[LAK] Ti-Au compound TiAu4 (space group C2/m) (remark: doubtful: it includes the strain energy of another functional's geometry): energy of formation = -0.1 eV/atom
[DFT (PBEsol)] Y3Cu3AlIn2 (space group Ama2): energy of formation = -0.5 eV/atom
[HSE06 hybrid DFT] PbZnSSe (space group Cm): calculated band gap = 1.6 eV
[HSE06 hybrid DFT] Nb2Ti3V4 (space group P-3m1): volume = 16 Å³/atom